ωB97M-V//r2SCAN+rVV10 run on fluorinated monoclinic ZrO2(-111), with 18.0 F per nm², reaction Zr(C2H5)* + 3 F* → Zr vacancy + ZrF3(C2H5)(g) at a top Zr atom (originally bonded to already come out onto the surface, 6.4 Å from its site, and has 6 F), in a rebuilt form of the surface, 1.33 nm² cell (remark: not checked against measurements; includes a rearrangement of the surface; the surface has many rebuilt forms, and lower ones may exist; the surface is metastable, as it has a lower form) finished: desorption energy of the etch product = 2.68 eV
r2SCAN+rVV10 run on clean Ru(0001) surface, reaction [CH3S]* + HfCp(NMe2)3 → NMe2* + [CH3S]Hf(C5H5)(NMe2)2 (HfCp(NMe2)3 = (cyclopentadienyl)tris(dimethylamido)hafnium) at a full inhibitor layer of methanethiol (bound by MeSH → CH3S* + ½ H2; 6.3 per nm²), less one molecule per cell,, 1.57 nm² supercell (remark: not checked against measurements) finished: reaction energy (from the separated reactants to the adsorbed products) = 1.38 eV
r2SCAN+rVV10 run on W(NtBu)2(NMe2)2 adsorbed on dried amorphous SiO2, with strained, exposed Si and 1.4 free OH per nm², molecular adsorption, coverage 0.34 nm⁻² (remark: this method missed its lab check; one small patch, and a learned potential made the glass; the surface is metastable, as it has a lower form) finished: adsorption energy (negative if bound) = -3.22 eV
transition-state theory on RPBE with r2SCAN+rVV10's prefactor run on single Ag atom adsorbed on Cu(100) (remark: the same calculation in r2SCAN+rVV10 missed its lab check on barriers) finished: rate per path of hopping in the easiest direction (25 °C) = 3.9e+06 s⁻¹, rate per path of hopping in the easiest direction (100 °C) = 5.6e+07 s⁻¹, rate per path of hopping in the easiest direction (250 °C) = 1.2e+09 s⁻¹, rate per path of hopping in the easiest direction (400 °C) = 6.4e+09 s⁻¹
HSE06 on r2SCAN geometries run on low-density amorphous InGaZnO₄ (4.75 g/cm³), O atom (bonded to 1 In and 2 Ga; 3.91 Å from the defect) at interstitial H (charge +1; as a hydroxyl; nearest metals Ga at 2.5 Å, In at 2.8 Å, In at 2.9 Å, In at 3.0 Å and In at 3.0 Å) (remark: such values missed their lab check; a learned potential made the glass; includes a lasting rearrangement of the glass) finished: quadrupole coupling C_Q of ¹⁷O = 5.43 MHz
r2SCAN+rVV10 run on one Cd atom on free-standing pristine hexagonal bilayer SiO2, where it lands finished: Bader charge of Cd = 0.05 e, Hirshfeld moment of Cd = 0.00 μB, net spin moment = 0 μB, shortest Cd-O distance = 3.71 Å, shortest Cd-Si distance = 4.38 Å
CCSD(T)//ωB97X-D3(BJ) run on the gas-phase dissociative ionization e⁻ + SiOF2 → SiF2⁺ + O + 2 e⁻ (remark: not checked against measurements) finished: thermochemical threshold energy at 0 K = 16.00 eV
r²SCAN run on Cu_Ni at the Σ3 (112)[11̄0] STGB in CsCl-type NiAl, solute replacing Ni at 2.4 Å from the GB plane, coverage of 1 atom per 0.80 nm² (remark: not checked against measurements) finished: segregation energy from a substitutional site in bulk NiAl (negative if bound) = 0.05 eV
HSE06 on r2SCAN geometries run on amorphous In-Ga-Zn-O (In:Ga:Zn = 4:1:1), O atom (bonded to 3 In and 1 Zn; 3.96 Å from the defect) at an O vacancy holding two H (charge +2; as one H on metal and a hydroxyl; the missing O was bonded to 2 In, 1 Ga and 1 Zn; nearest metals In at 1.6 Å, Ga at 2.4 Å, In at 2.5 Å, Zn at 2.8 Å and In at 3.7 Å) (remark: such values missed their lab check; a learned potential made the glass) finished: quadrupole coupling C_Q of ¹⁷O = 1.49 MHz
scalar-relativistic r2SCAN run on isolated system of one neutral sodium atom and one neutral scandium atom, lowest electronic state identified finished: highest occupied orbital energy (0.4 Å apart) = -5.07 eV, highest occupied orbital energy (0.45 Å apart) = -4.83 eV, highest occupied orbital energy (0.5 Å apart) = -3.80 eV, highest occupied orbital energy (0.6 Å apart) = -2.72 eV, highest occupied orbital energy (0.7 Å apart) = -4.05 eV, highest occupied orbital energy (0.8 Å apart) = -4.04 eV
PBE0-D3(BJ) on r2SCAN+rVV10 geometries run on organosilicate glass (SiCOH) with two methyl groups to three Si (modelled as Si27C18O45H54), one Kr atom, at one cell's bottleneck, centred 2.53 Å from the nearest atom of the undisturbed glass, closest contact Kr to H 2.77 Å (remark: not checked against measurements; the glass is a bond-switching model) finished: barrier to permeation (highest point of the easiest path through the glass, relative to the free gas) = 0.22 eV, barrier to diffusion (highest point of the easiest path through the glass, relative to the lowest site) = 0.47 eV
HSE06 ΔSCF on r2SCAN geometries run on amorphous oxide of Ga and Zn in the atomic ratio 1:5, Zn atom (with a share of the trapped electrons; neighbours O at 2.07, 2.17 and 2.21 Å; H at 1.74 Å; nearest metal Zn at 2.43 Å; 1.69 Å from the defect) at an O vacancy holding one H (charge -1; as H on metal; the missing O was bonded to 4 Zn; nearest metals Zn at 1.7 Å, Zn at 2.1 Å, Zn at 2.2 Å, Zn at 2.7 Å and Ga at 3.1 Å) (remark: not checked against measurements; a learned potential made the glass; it may ionize in a larger cell; metals trap two of the electrons, and in HSE06 such forms are almost never as stable as charge +1; without the cell's charged background, about 0.2 eV higher per unit of positive charge) finished: core-level Zn 2p binding-energy shift (relative to its element's mean in the defect-free film) = -0.33 eV
r2SCAN ΔSCF on r2SCAN+rVV10 geometries run on bare Si(100), with buckled dimers (p(2×2)), surface Si atom (bonded to 3 Si, and to Zr of the adsorbate; 0.2 Å below the adsorbate-free surface's top heavy atom; one of 2 alike) beside reacted ZrCl4 (split into Cl2Zr (on Si) and 2 × Cl (on Si)), coverage 0.85 per nm² (remark: its lab check passed, but had no case like this; other products may be lower) finished: core-level Si 2p3/2 binding energy (from the vacuum level of the adsorbate-free surface, calibrated to one measured line) = 103.92 eV, core-level Si 2p3/2 binding-energy shift (relative to the substrate's own line) = -0.32 eV, initial-state part of the Si 2p3/2 shift (relative to the substrate's own line) = -0.32 eV, final-state (screening) part of the Si 2p3/2 shift (relative to the substrate's own line) = 0.00 eV
rev-vdW-DF2 run on elementary step Ti(C₂H₅)I₃* → Ti(C₂H₄)I₃* + H* on the Al-terminated (110) surface of γ-TiAl (remark: this method missed its lab check; further bonds break past the saddle) finished: activation barrier from the adsorbed reactant = 0.92 eV
r2SCAN+rVV10 run on otherwise clean (001) surface of GaAs in the β2(2×4) structure, reaction In(CH3)2* → InCH3* + CH3(g) (desorption of a radical) at a surface As atom at the trench's edge, 2.55 nm² surface cell (remark: not checked against measurements; the surface rearranged as it relaxed) finished: desorption energy = 2.52 eV
HSE06+rVV10 on r2SCAN+rVV10 geometries run on W adatom on freestanding pristine h-BN monolayer, biaxially stretched by 2% (remark: the same calculation in r2SCAN+rVV10 missed its lab check; the top is a crossing of two electronic states) finished: energy relative to the free atom (at the transition state for passing through) = 3.97 eV
optB88-vdW//rev-vdW-DF2 run on CH₃CHCH₂* → CH₃CHCH* + H* on Mo(110) (remark: the same calculation in rev-vdW-DF2 missed its lab check) finished: activation barrier from the adsorbed reactant = 0.44 eV, energy of the transition state relative to the gas-phase reactant = -1.19 eV
r²SCAN run on HfO₂, polar orthorhombic phase (Pca21), 0% biaxially strained (101) film, homogeneous polarization reversal by polar/spacer layer interchange (remark: the same calculation in r2SCAN+rVV10 missed its lab check; real films switch at far lower fields) finished: intrinsic coercive field from the path's steepest slope (forward) = 13.5 MV/cm, intrinsic coercive field from the path's steepest slope (backward) = 13.6 MV/cm
r2SCAN+rVV10 run on 4-atom Ta cluster on the bare TiC(100) surface, lowest-energy structure found, unreacted with the surface (remark: this method missed its lab check; rests on an intact structure that is metastable against reacting with the surface) finished: energy to detach one atom as an isolated adatom = 2.05 eV
RPBE//r2SCAN+rVV10 run on bare MgO(100), etch step PF3(g) → F (on 2 Mg) + PF2 (on 2 Mg and 1 O) (PF3 breaking its P-F bond), 1.41 nm² cell (remark: not checked against measurements; the product is barely a minimum) finished: reaction energy (from the separated reactants to the product) = 0.39 eV
LAK on r2SCAN geometries run on amorphous In-Ga-Zn-O (In:Ga:Zn = 4:2:3), Zn atom (neighbours O at 1.94, 1.97 and 1.99 Å; H at 1.70 Å; nearest metal In at 2.97 Å; 1.7 Å from the defect) at an O vacancy holding one H (charge +1; as H on metal; the missing O was bonded to 1 In, 1 Ga and 2 Zn; nearest metals Zn at 1.8 Å, Zn at 2.1 Å, In at 2.5 Å, Ga at 2.9 Å and Zn at 3.4 Å) (remark: such values missed their lab check; a learned potential made the glass) finished: quadrupole coupling C_Q of ⁶⁷Zn = 16.8 MHz, field-gradient asymmetry η = 0.15
r²SCAN run on non-polar orthorhombic Hf₀.₅Zr₀.₅O₂ (space group Pbcn), epitaxial constraint: polar phase (111), biaxial strain +3%, orientation of lowest energy for this phase, 1 SQS, Hf₁₆Zr₁₆O₆₄ (remark: not checked against measurements) finished: energy relative to the polar Pca21 film = 12.0 meV per formula unit
ωB97M-V//r2SCAN+rVV10 with a CCSD(T) cluster correction run on 4H-polytype SiC(0001̄) covered by H, reaction SiH2(g) + H* → SiH3* (insertion in a surface bond) at a surface C atom, 0.98 nm² surface cell (remark: not checked against measurements; a structure isn't fully relaxed) finished: transition-state energy (relative to the separated reactants) = 0.26 eV
DD-PBE0 on HSE06 geometries run on α-Al2O3 in R-3c, Cl on O's site next to a vacancy of O, charge 0, spin 1/2, about C1 symmetry, nucleus: Al with 5 O at 1.82 to 2.06 Å, 2.56 Å from the atom with the most spin finished: quadrupole coupling eQVzz/h of ²⁷Al = -9.87 MHz, net spin on the atom (in its Voronoi cell) = 0.213 electrons